Q: What does binary-encounter-Bethe (BEB) theory on G0W0 levels//ωB97X-D3(BJ) give for gaseous GeHF (name: fluorogermylene) (remark: not checked against measurements)?
A: The electron energy at which the ionization cross section peaks is 75 eV.